Simulation summary

r²SCAN gives an O atom (bonded to 2 Ga and 1 Zn; 3.70 Å from the defect) at an O vacancy holding one H (charge +1; as H on metal; the missing O was bonded to 1 Ga and 3 Zn; nearest metals Ga at 1.9 Å, Zn at 2.1 Å, Zn at 2.7 Å, Zn at 3.3 Å and Zn at 3.4 Å) in amorphous InGaZnO4 of low density (5.53 g/cm³) (remark: not checked against measurements; a learned potential made the glass; without the cell's charged background, about 0.2 eV higher per unit of positive charge; with the core hole its sign may differ) an O 1s XPS binding energy shift (initial-state approximation) referenced to the mean of all O sites in the defect-free film of 0.31 eV and an initial-state O 1s core-level shift (CLS) from the same atom's binding energy in the pristine structure of 0.00 eV. r2SCAN-D4/SMD//B3LYP-D4 predicts that the aqueous Si(OH)3-F + H2O reaction (Si-F cleavage) (3 additional explicit water molecules, pure water, associative mechanism) (remark: this method missed its lab check; the change with temperature is unreliable) has a log10 k (Eyring, per bond, k in s⁻¹, 80 °C, pure water) of 1.5 and a log10 k (Eyring, per bond, k in s⁻¹, 160 °C, pure water) of 1.9. RPBE ΔSCF on r2SCAN+rVV10 geometries gives a C atom (in C2H5S; bonded to 2 H, C and S) of the adsorbed product of the step EtSH → SEt* + H* (EtSH dissociates at a bond to H) on clean Ru(0001) (areal coverage of 0.99 per square nanometer) (remark: not checked against measurements; the product may have lower forms) a core-level C 1s binding-energy shift (relative to C bonded to 2 H, C and S in gaseous EtSH, after adding the adsorbate-free surface's work function) of -1.67 eV. RPBE gives the Σ7 (21-30)[0001] symmetric tilt grain boundary in hcp Ti (remark: the same calculation in r2SCAN missed its lab check; a lower structure may exist; may depend on the cell's size; the boundary is a wide layer) an excess energy of the grain boundary per unit area of 0.553 J m⁻². r2SCAN-D4//ωB97X-D3(BJ) gives the gas-phase dissociative electron attachment e⁻ + BMe3 → BMe2 + CH3⁻ (remark: not checked against measurements) a thermodynamic threshold (T = 0 K) of 4.20 eV. LDA on r2SCAN+rVV10 geometries predicts that a free-standing (110) film of 8 cation layers cut from cubic (Fm-3m) ZrO2 (bare) (remark: not checked against measurements) has a bulk energy of the parent phase with respect to monoclinic P21/c bulk of 94.9 meV per cation. r2SCAN+rVV10 gives polar orthorhombic (Pca21) ZrO2 with Ca on 3.12% of the cation sites and compensating vacancies on 1.56% of the O sites ((111) film at +1% biaxial strain, one quasi-random Zr31CaO63 cell, single domain, axis 1 the long one and 3 along the polarization as counted from fluorite) a clamped-ion piezoelectric coefficient e33 of 0.61 C m⁻², an e33, ionic part of -1.95 C m⁻² and a clamped-ion C33 of 407 GPa. ωB97M-V//ωB97X-D3(BJ) gives the reaction VO(NH2)3(g) + e⁻ → V(NH2)3⁺(g) + O(g) + 2e⁻ (remark: not checked against measurements; unsure, as CCSD(T) disagrees) a thermodynamic threshold (T = 0 K) of 12.94 eV. RPBE on r2SCAN geometries gives substitutional Ca on the Au site at the maximum of the generalized stacking fault energy (GSFE) curve for 1/6[11-2] slip on the (111) plane in Au (space group Fm-3m, #225) (remark: not checked against measurements) a segregation energy at the site closest to the fault plane (negative = bound) of -0.085 eV. r²SCAN gives C on Si's site in α-quartz SiO2 (space group P3221) (charge 0, C2 symmetry, local vibrational mode: the 6th highest of 6, in a phonon gap) (remark: may lie within the host's longitudinal optical band) a mode kinetic energy fraction on O at 1.38 Å from the defect C atom (lower value of 2 such neighbors) of 0.08, a mode kinetic energy fraction on the 3rd-largest contributor of 4 nearby Si atoms of 0.05 and a fraction of the mode's kinetic energy on a nearby Si atom (4th largest contribution among 4 such atoms) of 0.05. r²SCAN predicts that the V(O) defect in rhombohedral LaAlO3 (charge +2, atom: O with 2 Al at 1.77 to 1.89 Å and 4 La at 2.58 to 2.87 Å, 3.8 Å from the defect) has a net Bader charge on O in the ground state of -1.58 e and a defect-induced change in the Bader charge on oxygen of -0.03 e. r2SCAN-D4/SMD//B3LYP-D4 with no outer waters predicts that the aqueous conversion of [CrF2(OH)2(H2O)2]⁻ (octahedral, quartet) to [CrF2(OH)2(H2O)]⁻ (square pyramidal, quartet) (balanced by liquid water) (remark: not checked against measurements) has a standard Gibbs energy difference (products − reactants) at 25 °C of 28.9 kJ/mol. GGA-PBEsol predicts that Zn-doped Σ3 (112)[1-10] symmetric tilt grain boundary of fcc Cu (solute coverage of one atom per 0.63 nm²) (remark: only its sign in r2SCAN was checked against measurements) has a change in ideal work of separation per segregant atom, Rice-Wang thermodynamic model, segregant at its most favourable site on either fracture surface (negative if embrittling) of -0.24 eV. r2SCAN+rVV10 gives an unsupported 5-cation-layer Hf0.5Zr0.5O2 (111) slab cleaved from the monoclinic P21/c phase (hafnium planes alternating with zirconium planes, each surface carrying 2 NH in place of 2 O per 49 Å² cell) (remark: not checked against measurements) a surface stress along the 7.29 Å cell edge (tensile positive) of 3.95 N/m, a surface stress perpendicular to the 7.29 Å cell edge (tensile positive) of 1.75 N/m and an absolute off-diagonal component of the surface stress tensor, with one axis along the 7.29 Å cell edge of 1.44 N/m. LAK on r2SCAN geometries gives an H atom (neighbours In at 1.79 Å (which has 5 O), In at 1.86 Å (4 O); nearest O at 2.31 and 2.59 Å) at interstitial H (charge -1; as H on metal; nearest metals In at 1.8 Å, In at 1.9 Å, In at 2.8 Å, In at 2.9 Å and In at 3.5 Å) in In2O3 with an amorphous structure (remark: such values missed their lab check, which had only other elements; a learned potential made the glass; usually not the lowest form at this charge) a C_Q(²H) of 0.081 MHz and a quadrupole asymmetry parameter η of 0.13. ωB97M-V//ωB97X-D3(BJ) gives gaseous InMe2 (name: dimethylindium) a weight of In-centered 5p orbitals in the relaxed anion's excess-electron orbital of 33 %, a weight of In-centered 5s orbitals in the relaxed anion's excess-electron orbital of 32 %, a weight of C-centered 2p orbitals in the relaxed anion's excess-electron orbital of 19 %, a weight of H-centered 1s orbitals in the relaxed anion's excess-electron orbital of 4 %, a weight of C-centered 2s orbitals in the relaxed anion's excess-electron orbital of 4 % and an excess-electron MO fraction outside the free atoms' occupied AO shells (optimized anion) of 7 %.